crystal; space group; case; method; remark; result; lab value
Ti2W; I4/mmm; -; v2-sregTM; -; "density of states within about 0.2 eV of the Fermi level 1.678 states/eV per atom; mean Fermi velocity 2.624 10⁵ m/s"; -
Ba₃Al₂GeSi; Imm2, orthorhombic; -; HISS; -; theoretical band gap 0.00 eV; -
Cd5STe3Se; Cm; -; r2SCAN; -; energy of formation -0.48 eV per atom; -
PtCoO₂ delafossite; -; substitutional molybdenum on the cobalt site, 1/7 substitution; HSE06; doubtful: it includes the strain energy of another functional's geometry; substitution energy 0.79 eV; -
AtBr₃; Cmc2₁, orthorhombic; -; LDA; -; energy of formation -0.47 eV per atom; -
RuFeSi; Cmcm; -; PBEsol; -; theoretical band gap 0.00 eV; -
ScMoC₂; P6₃/mmc, hexagonal; (112̄0) surface plane, t_film = 4.7 Å; r2SCAN; -; work function 3.88 eV; -
GaAl₂P₃; P6₃mc, hexagonal; neutral gallium monovacancy, 36 atoms per supercell; r²SCAN+D3(BJ); doubtful: the moment doesn't fit the electron count, so bands are partly filled on this k-mesh; "net spin moment of the cell 1.155 μB; largest spin moment on one atom 0.261 μB"; -
Pd3AuCu; C2/c; (001) surface, 4.5 Å film; SevenNet-0 (machine-learned potential); -; surface energy 1.17 J/m²; -
Cs₂KInCl₆; Fm3̄m, cubic; (110) surface plane, t_film = 15.4 Å; PET-OMat-S (machine-learned potential); -; surface energy 0.14 J/m²; -
Ga3B2P3Sb2; R3m; (11-20) surface, 7.5 Å film; vdW-DF2; -; ionization potential 5.21 eV; -
SiO₂; P2₁/c, monoclinic; -; LDA; doubtful: it includes the strain energy of another functional's geometry; energy of formation -3.10 eV per atom; SiO2 (α-quartz): formation enthalpy -910.7 kJ/mol (298 K, assessed for consistency with phase equilibria)
Ti₄GaC₂; Cmcm, orthorhombic; neutral titanium monovacancy (14-fold site), 42 atoms per supercell; HSE03; -; density of states within about 0.4 eV of the Fermi level 0.418 states/eV per atom; -
CoPtSe₄; C2/m, monoclinic; freestanding sheet, 2L; r²SCAN+rVV10; -; work function 5.72 eV; -
Ta₇NbAu₄; I4mm, tetragonal; -; r2SCAN; -; energy of formation -0.14 eV per atom; -
Mn₂FePdNi₂; P4mm, tetragonal; (110) surface plane, t_film = 5.8 Å; PBEsol; -; work function 4.61 eV; -
Ta₂Nb₃Ru; Cmmm, orthorhombic; (010) surface plane, t_film = 6.8 Å; SevenNet-0 (machine-learned potential); -; surface energy 2.19 J/m²; -
Hg2SeTe; Pmn21; (110) surface, 4.0 Å film; mBEEF; -; ionization potential 5.87 eV; -
Pb₃S₂Te; C2/c, monoclinic; (010) surface plane, t_film = 13.0 Å; HISS; -; theoretical band gap 1.61 eV; -
TiPdZn2; F-43m; -; HSE06; -; "density of states within about 0.2 eV of the Fermi level 0.361 states/eV per atom; mean Fermi velocity 4.072 10⁵ m/s"; -
In₇P₂As₂Sb₃; I4̄m2, tetragonal; neutral antimony monovacancy (site 2 of 2), 28-site supercell, all Δμ = 0 relative to the elemental phases; rVV10; doubtful: it includes the strain energy of another functional's geometry; defect formation energy 1.45 eV; -
La₂Cu₆P₃; P31m, trigonal; -; r²SCAN+D3(BJ)-ATM+SOC; -; density of states within about 0.4 eV of the Fermi level 0.403 states/eV per atom; -
Zn₂SeTe; Cm, monoclinic; (010) surface plane, t_film = 8.3 Å; MACE-MPA-0+D3(BJ) (machine-learned potential); -; surface energy 0.45 J/m²; -
MgHg4SeTe4; Imm2; -; HSE06; -; theoretical smallest direct gap 0.309 eV; -
CrB2; R-3m; (11-20) surface, 7.2 Å film; PBEsol; -; "mean distance to the nearest neighbour 1.819 Å; distance between the film's outermost nuclei 5.969 Å; shortest distance between two atoms 1.633 Å"; -
BaCo2Ga9; P6/mmm; neutral N interstitial, 24-atom cell, from the pure elements; r2SCAN; -; defect formation energy 0.63 eV; -
KHO; P2₁/c, monoclinic; substitutional cesium on the potassium site, 1/24 substitution; PBEsol; -; substitution energy 0.31 eV; -
Ba2HgO2Br2; C2/m; -; MACE-MPA-0+D3(BJ) (machine-learned potential); -; energy of formation -2.19 eV per atom; -
Fe₂Pt; I4₁/amd, tetragonal; -; MEAM (force field); -; volume 12.9 Å³ per atom; -
Ti₄O₅; I4/m, tetragonal; substitutional cadmium on the titanium site, 6.25% Cd doping; GFN1-xTB (tight binding); -; density of states within about 0.4 eV of the Fermi level 1.787 states/eV per atom; -
SrCaNF; R3m, rhombohedral; -; PBEsol; -; "elastic constant C33 101.0 GPa; elastic constant C44 28.01 GPa; Poisson's ratio (Hill average) 0.263; longitudinal speed of sound in a polycrystal 5.341 km/s; transverse speed of sound in a polycrystal 3.028 km/s; elastic Debye temperature 391.9 K"; -
NbW; Cmmm; (010) surface, 6.8 Å film; r2SCAN; -; work function 4.75 eV; -